DFT results

According to DFT-LDA, HfZrVS6 [Cm] has a mean density of states in a window of roughly ±0.2 eV centred on E_F of 0.512 states/eV per atom, a spin polarization near the Fermi level of 96.57 % and a maximum site-projected spin moment of 0.990 Bohr magnetons. At the PET-MAD-S 1.6 (machine-learned potential) level, Ti3Ge [Cmcm, #63] shows a bulk modulus K of 123 GPa. According to GGA-PBEsol, rock-salt thorium monocarbide has a mean density of states in a window of roughly ±0.2 eV centred on E_F of 0.543 states/eV per atom and an average Fermi velocity of 4.469 10⁵ m/s. At the r²SCAN level, the (010) ScBiS2 surface [C2/c, #15] (t_film = 3.6 Å) shows an E_surf of 0.57 J m-2. According to r²SCAN+D3(BJ), neutral Ta on the Mo site (site 2 of 2) in TaNbMo2S8 [Pmm2, #25] (cell size N_atoms = 24) has a mean density of states in a window of roughly ±0.4 eV centred on E_F of 0.451 states/eV per atom. At the PET-OMAD-S (machine-learned potential) level, the (010) Nb2W2Mo surface [Fmm2, #42] (t_film = 4.5 Å) shows an E_surf of 2.78 J m-2. At the r²SCAN level, Ti8C4NO3 [R-3m, #166] shows a formation energy of -1.88 eV atom⁻¹. At the r²SCAN level, LaAlNb2O8 [P2] shows a mean atomic volume of 12.1 Å³/atom. According to DFT-LDA, a sheet of WMoS3Se [Pmn21] (1 layer) (remark: doubtful) has an ionization energy of 6.10 eV. At the r²SCAN level, InAl2Sb3 [Imm2, #44] shows a lattice parameter a of 4.457 Å, a lattice constant b of 13.36 Å, a c-axis length of 6.303 Å, a D_calc of 4.726 g/cc, an average nearest-neighbour interatomic distance of 2.697 Å and a shortest nearest-neighbor distance of 2.672 Å. According to r²SCAN+D3(BJ), the (001) K2CdSnS4 surface [I-42m, #121] (t_film = 6.7 Å) has an E_surf of 0.91 J m-2. According to GGA-PBEsol, the (001) surface of IrAsTe [P213] (15.4 Å film) has an E_surf of 1.26 J m-2. At the HSE level, Ba3Sr2CaPd3Ag3 [C2, #5] shows a mean density of states in a window of roughly ±0.4 eV centred on E_F of 0.432 states/eV per atom and a BaSrPdAg–BaCaPdAg mixing energy (Amm2 endmembers as reference) of 1.270 meV per atom. At the r²SCAN+SOC level, a Zr-for-Sc substitution in Sc2SbTe [R-3m, #166] (1 out of 14) shows a mean density of states in a window of roughly ±0.4 eV centred on E_F of 0.534 states/eV per atom. According to GGA-PBEsol, La6IrRhO14 [C2/m, #12] (remark: doubtful) has a D_calc of 7.237 g/cc, an average nearest-neighbour interatomic distance of 2.130 Å, a lattice parameter a of 7.373 Å, a lattice constant b of 11.14 Å, a c-axis length of 7.559 Å and a β angle of the conventional unit cell of 90.20 deg. At the SOGGA level, a neutral Mo vacancy in Sc2MoO6 [P42/mnm] (36-atom cell) (remark: doubtful: the moment doesn't fit the electron count, so bands are partly filled on this k-mesh) shows a total spin magnetic moment of the cell of 0.667 Bohr magnetons and a maximum site-projected spin moment of 0.280 Bohr magnetons.